monoclinic Al₂GeSiO₇ (#8), (010)-oriented surface, 11.8 Å thick by SCAN => conduction band minimum below the vacuum level 3.83 eV
ordered GeTe₀.₅Se₀.₅, sheet by PET-OMAD-S (machine-learned potential) => mixing enthalpy ΔH_mix with respect to GeTe and GeSe in the same 2D structure 4.594 meV atom⁻¹
LiF, (001)-oriented surface, 17.6 Å thick by SevenNet-0+D3(BJ) (machine-learned potential) => surface energy γ 0.59 J/m2 [measured: LiF (Fm-3m): surface energy 0.34 J/m² (experimental)]
Ga2Al2P3As (Pmm2), neutral Al vacancy, 32-atom cell, from the pure elements by DFT-PBE => E_f 4.62 eV
monoclinic ordered Sn₀.₇₅Si₀.₂₅O₂ (#12), neutral vacancy on the Sn sublattice (VSn) (site 1 of 2), 36 atoms per supercell, pure elements as reference by DFT-PBE => E_f 10.03 eV
triclinic Ti₂NbVO₈ (#1) by DFT-r2SCAN (remark: doubtful: it includes the strain energy of another functional's geometry) => mixing energy relative to TiVO₄ and TiNbO₄ in the Pc structure -56.22 meV atom⁻¹
trigonal ordered GaP₀.₅As₀.₅ (#156), (112̄0)-oriented surface, 7.8 Å thick by DFT-PBEsol => surface energy γ 0.66 J/m2
trigonal TiNbC (#156) by PET-MAD-S 1.6 (machine-learned potential) => frequency of the lowest Γ-point optical mode (negative values denote imaginary frequencies) 195.6 cm⁻¹
monoclinic ordered Mg₀.₅Zn₀.₅Cl₂ (#10), sheet, N = 2 layers by PBEsol+D3(BJ) => E_vac − E_VBM 8.06 eV
beta-NaS, neutral S on the Na site (SNa) (site 2 of 2), 32-atom simulation cell by PBE+D3(BJ) => calculated widest DOS gap near the Fermi level EF 0.875 eV, calculated electronic gap between occupied and empty levels 0.024 eV
CoNiGeSi (Pmm2) by DFT-r2SCAN => formation enthalpy -0.17 eV atom⁻¹
ZrCrCN (P3m1), (11-20) surface, 4.5 Å film by DFT-PBEsol => electronic DOS in a window of about ±0.2 eV centered on the Fermi energy 0.603 states/eV per atom, spin polarization ratio near the Fermi energy 18.11 %, largest local magnetic moment (spin contribution) 1.353 μB
Li₂AgCd, (110) film, around 9 Å in thickness by DFT-PBEsol => electronic DOS in a window of about ±0.2 eV centered on the Fermi energy 0.533 states/eV per atom
rhombohedral PtAu (#166), (101̄0)-oriented surface, 6.5 Å thick by DFT-PBEsol => WF 5.63 eV
hexagonal ZnS by DFT-HSE06 => calculated widest DOS gap near the Fermi level EF 3.397 eV, calculated electronic gap between occupied and empty levels 3.397 eV [measured: band gap 3.91 eV (2H, 2 K, gap at Gamma)]
monoclinic CrAsSe₄ (#10), sheet, N = 2 layers by rev-vdW-DF2 => electronic DOS in a window of about ±0.2 eV centered on the Fermi energy 0.486 states/eV per atom, spin polarization ratio near the Fermi energy 23.21 %, largest local magnetic moment (spin contribution) 2.305 μB